Calculated properties

Formula	Symmetry	Case	Theory	Result
B2TaTi	P4/mmm	keeping the TiTaC2 lattice	MACE-MPA-0 (machine-learned potential)	K_0 401 GPa
Re3Ta2	R-3m	-	r²SCAN	in-plane ρλ product 8.802 10⁻¹⁶ Ω m²; bulk resistivity × MFP, c direction 10.16 10⁻¹⁶ Ω m²; ν_H 0.284; polycrystalline longitudinal sound velocity 5.197 km s⁻¹; polycrystalline shear wave velocity 2.856 km s⁻¹; θ_D from elastic constants 376.9 K
BGaNP	P3m1	(0001)-plane biaxial strain: +1.2%	GGA-PBEsol	ε_zz (z normal to the (0001) plane) -0.268 %
ZnGeN2	R-3m	+2.4% biaxial strain in the (0001) plane, other dimensions held	PET-OMat-S (machine-learned potential)	strain energy per atom 17.07 meV atom⁻¹; average of the two in-plane principal stresses (tension taken as positive) 10.93 GPa